Computed values

| crystal | space group | case | method | remark | result | measured |
|---|---|---|---|---|---|---|
| ScAgSn | #186 | - | DFT-PBEsol | - | density of states within about 0.2 eV of the Fermi level 0.241 states/eV per atom; Drude plasma energy (mean over directions) 2.067 eV; Drude plasma energy (in the basal plane) 2.307 eV; resistivity times mean free path, ρλ (mean over directions) 52.36 10⁻¹⁶ Ω m²; resistivity times mean free path, ρλ (in the basal plane) 43.41 10⁻¹⁶ Ω m²; resistivity times mean free path, ρλ (along c) 89.03 10⁻¹⁶ Ω m² | - |
| ordered ZnS0.5Se0.5 | #122 | +1% biaxial strain in the (110) plane, other dimensions held | MACE-MPA-0 (machine-learned potential) | without LO-TO splitting | highest zone-center phonon 276 cm⁻¹ | - |
| BaAu3In | #107 | - | DFT (LDA) | - | density of states within about 0.2 eV of the Fermi level 0.401 states/eV per atom | - |
| Al3PAs2 | #44 | at 8 GPa | WC | - | calculated band gap 1.17 eV | - |
| MnCo2Ge | Fm-3m | -4.5% biaxial strain in the (001) plane, other dimensions held | PET-OMat-S (machine-learned potential) | - | lowest optical phonon at the zone centre (negative if imaginary) 243.4 cm⁻¹ | - |
| BaNiGa | #187 | - | PET-OMat-S (machine-learned potential) | - | formation energy -0.23 eV per atom | - |
| LaO2 | Amm2 | - | optB88-vdW | - | energy relative to the Immm structure -18.73 meV/atom | - |
| AgCr4NiS8 | #216 | - | OFR2 | doubtful | density of states within about 0.4 eV of the Fermi level 0.394 states/eV per atom; spin polarisation near the Fermi level 74.90 %; largest spin moment on one atom 2.704 μB | - |
| ScAuTe3 | #36 | - | optB88-vdW | - | density of states within about 0.2 eV of the Fermi level 0.519 states/eV per atom | - |
| Ga4BSb5 | #44 | - | DFT-PBEsol | - | shear modulus (Hill average) 35.55 GPa; Young's modulus (Hill average) 88.45 GPa; Poisson's ratio (Hill average) 0.244; Vickers hardness (empirical estimate) 5.368 GPa; longitudinal speed of sound in a polycrystal 4.283 km/s; transverse speed of sound in a polycrystal 2.493 km/s | - |
| YScAs2O8 | I-4m2 | - | HLE16 | - | mean electronic relative permittivity 3.542; long-wavelength refractive index (mean over directions) 1.882; birefringence (extraordinary less ordinary index) 0.172 | - |
| Mo4AsP7 | P3m1 | - | SCAN | doubtful: it includes the strain energy of another functional's geometry | energy of mixing from MoAs2 and MoP2 in the P-6m2 structure 8.743 meV/atom | - |
| CaYIrRh3 | #160 | +1.2% shear strain between [0001] and [1-100] | mBEEF | - | density of states within about 0.2 eV of the Fermi level 0.783 states/eV per atom; energy relative to the unstrained cell 0.469 meV/atom; shear stress 0.693 GPa | - |
| Zr2TiS3H3Cl3 | #8 | - | DFT (LDA) | - | volume 15.1 Å³ per atom | - |
| KYIn2Cl6 | #146 | - | DFT-PBEsol | - | hole mass (harmonic mean over directions) 2.735 m_e; shear modulus (Hill average) 3.63 GPa; Young's modulus (Hill average) 10.04 GPa; elastic constant C11 25.88 GPa; elastic constant C12 20.49 GPa; elastic constant C13 11.51 GPa | - |
| Mg2VO3 | Immm | - | optB88-vdW | - | largest spin moment on one atom 2.361 μB | - |
| NiAlH6 | R-3 | - | DFT-PBEsol | without LO-TO splitting | highest zone-center phonon 1882 cm⁻¹ | - |
| tungsten diarsenide (WAs2) | #12 | +2.4% biaxial strain in the (010) plane | DFT-HSE06 | - | density of states within about 0.2 eV of the Fermi level 0.245 states/eV per atom; energy relative to the unstrained cell 22.40 meV/atom; mean in-plane stress, positive in tension 8.495 GPa | - |
| 2H-tungsten disulfide | #194 | at 2 GPa | HSE06+D3(BJ) | - | calculated band gap 1.41 eV | WS2 (2H, P63/mmc) at ambient pressure: band gap = 1.35 eV (single crystal, 300 K, indirect, optical absorption) |
| Na2SrS2 | #164 | - | DFT-r2SCAN | - | mean lattice thermal conductivity at 300 K 3.901 W/(m K); lattice thermal conductivity across the c axis at 300 K 4.256 W/(m K); lattice thermal conductivity along the c axis at 300 K 3.190 W/(m K); mean lattice thermal conductivity at 300 K with a single isotope of each element 3.912 W/(m K) | - |
| BiInS3 | #11 | -1.6% biaxial strain in the (010) plane | DFT-PBEsol | - | volume 24.3 Å³ per atom | - |
| Ca3Al2As4 | #15 | - | DFT-PBEsol | - | calculated band gap 0.97 eV | - |
| CaMg2Pd3 | P4/mmm | - | DFT-r2SCAN | - | density 6.440 g/cm³; mean distance to the nearest neighbour 2.786 Å; lattice constant a 3.256 Å; lattice constant c 9.919 Å; mean distance from the Pd site to its first shell of neighbours 2.982 Å | - |
| KCsAl2Si2 | #99 | - | DFT-r2SCAN | - | density 2.756 g/cm³; mean distance to the nearest neighbour 2.863 Å; lattice constant a 4.259 Å; lattice constant c 9.374 Å; mean distance from the Cs site to its 8 nearest neighbours 3.771 Å | - |